Calculated properties

We ran DFT-PBEsol on Cs4CrS4 (I-42m) and found that its density is 3.725 g/cm³, its mean distance to the nearest neighbour is 2.744 Å, its lattice constant a is 6.863 Å, its lattice constant c is 13.47 Å and its mean distance from the S site to its first shell of neighbours is 2.186 Å. When VW2 (P2_1/m) is calculated with DFT-r2SCAN, the density is 15.35 g/cm³, the mean distance to the nearest neighbour is 2.625 Å, the lattice constant a is 2.725 Å, the lattice constant b is 4.400 Å, the lattice constant c is 7.554 Å and the β of the conventional cell is 90.14 °. We ran DFT-HSE06 on Mg4Nb2O9 (P3) and found that its density is 4.354 g/cm³, its mean distance to the nearest neighbour is 1.953 Å, its lattice constant a is 5.151 Å and its lattice constant c is 14.17 Å. When CsCrS2 (Immm) (ferromagnetic (001) planes stacked antiferromagnetically) is calculated with DFT-r2SCAN, the density is 3.334 g/cm³ and the mean distance to the nearest neighbour is 2.597 Å. When VRhPd6 (P4/mmm) is calculated with DFT-PBEsol, the density is 11.56 g/cm³, the mean distance to the nearest neighbour is 2.698 Å, the lattice constant a is 5.458 Å, the lattice constant c is 3.821 Å and the mean distance from the V site to its 12 nearest neighbours is 2.705 Å. When Nb2GaCl6 (C2/m) is calculated with r2SCAN+rVV10, the density is 3.727 g/cm³, the mean distance to the nearest neighbour is 2.551 Å, the lattice constant a is 12.68 Å, the lattice constant b is 3.350 Å, the lattice constant c is 10.56 Å and the β of the conventional cell is 111.6 °. We ran DFT-r2SCAN on YWF6 (Fm-3m) (biaxial ε_∥ = -0.5%, (001) plane) and found that its density is 4.323 g/cm³, its mean distance to the nearest neighbour is 2.053 Å, its shortest distance from Y to its first shell of neighbours is 2.161 Å, its longest distance from Y to its first shell of neighbours is 2.174 Å and its strain normal to the (001) plane is 0.084 %. When TiPt4S3Se7 (P3m1) is calculated with r2SCAN+D3(BJ), the density is 7.936 g/cm³, the mean distance to the nearest neighbour is 2.477 Å, the lattice constant a is 3.640 Å, the lattice constant c is 26.94 Å and the mean distance from the Ti site to its 6 nearest neighbours is 2.570 Å. When NbCo (P2/m) is calculated with DFT-r2SCAN, the density is 9.085 g/cm³, the mean distance to the nearest neighbour is 2.585 Å, the lattice constant a is 4.647 Å, the lattice constant b is 2.739 Å, the lattice constant c is 6.814 Å and the β of the conventional cell is 106.2 °. When RaNi2Bi2 (I4/mmm) is calculated with DFT-PBEsol, the density is 10.15 g/cm³, the mean distance to the nearest neighbour is 2.819 Å, the lattice constant a is 4.662 Å, the lattice constant c is 11.46 Å and the mean distance from the Ni site to its 4 nearest neighbours is 2.601 Å. We ran DFT-PBEsol on Fe5CoNi (R3m) (biaxial ε_∥ = +3%, (10-10) plane) (remark: doubtful: the cells may differ in a second way, such as a distortion that only some of them made, so their differences needn't come from the stated change) and found that its density is 8.881 g/cm³, its mean distance to the nearest neighbour is 2.418 Å, its shortest distance from Co to its first shell of neighbours is 2.418 Å, its longest distance from Co to its first shell of neighbours is 2.515 Å and its strain normal to the (10-10) plane is -1.401 %. We ran r2SCAN+rVV10 on Ta2MoTe6 (P-6m2) and found that its density is 8.126 g/cm³, its mean distance to the nearest neighbour is 2.774 Å, its lattice constant a is 3.644 Å, its lattice constant c is 21.74 Å and its mean distance from the Ta site to its 6 nearest neighbours is 2.790 Å. When La3Cu3Sb4 (I-43d) (biaxial ε_∥ = +1.5%, (110) plane) is calculated with DFT-r2SCAN, the density is 7.361 g/cm³, the mean distance to the nearest neighbour is 2.820 Å, the shortest distance from Cu to its first shell of neighbours is 2.716 Å, the longest distance from Cu to its first shell of neighbours is 3.063 Å and the strain normal to the (110) plane is -0.852 %. We ran r2SCAN+D3(BJ) on C10H4Sb2S2 (P2_1/c) and found that its density is 2.675 g/cm³, its mean distance to the nearest neighbour is 1.339 Å, its lattice constant a is 3.488 Å, its lattice constant b is 9.074 Å, its lattice constant c is 17.16 Å and its β of the conventional cell is 99.15 °. We ran r2SCAN+rVV10 on PdP2F12 (P-1) and found that its density is 3.812 g/cm³, its mean distance to the nearest neighbour is 1.649 Å, its lattice constant a is 4.922 Å, its lattice constant b is 5.021 Å, its lattice constant c is 8.061 Å and its mean distance from the P site to its 6 nearest neighbours is 1.636 Å. We ran DFT-r2SCAN on zinc nitride (P-3m1) and found that its density is 6.798 g/cm³, its mean distance to the nearest neighbour is 2.085 Å, its lattice constant a is 3.340 Å, its lattice constant c is 5.667 Å and its mean distance from the Zn site to its first shell of neighbours is 2.184 Å. Experiment gives Zn3N2 (cubic, Ia-3) a density of 6.22 g/cm³ (298 K).